Computed values

Crystal, Space group, Functional, Result
HfCu2Zn3, P63/mmc, r²SCAN, B_0 126 GPa
orthorhombic Au3In2Ga, No. 63, r²SCAN, interband contribution to ε_2 at 3 eV 7.4; interband contribution to ε_2 at 5 eV 3.7